Calculated properties

Q: What does r²SCAN+rVV10 give for a surface O atom (bonded to 2 Zr, and to Si of the adsorbate; 0.1 Å above the adsorbate-free surface's top heavy atom) beside intact adsorbed SiH2Cl2 on bare m-ZrO2(-111) surface (at a coverage of 0.75/nm²) (remark: at best metastable, as a reacted form is lower)?
A: The shortest O–Zr bond is 2.13 Å, the max. O-Zr bond distance is 2.26 Å and the d(O–Si_ads) is 1.64 Å.